First-principles data

formula & space group & functional & remark & energy of formation [eV/atom] & experiment \\
\hline
TaWSe2Te2 & P3m1 & DFT (PBE) & doubtful: it includes the strain energy of another functional's geometry & -0.34 & - \\
anhydrite II (CaSO4) & - & DFT-LDA & doubtful: it includes the strain energy of another functional's geometry & -2.58 & formation enthalpy = -1432.7 kJ/mol (298 K) \\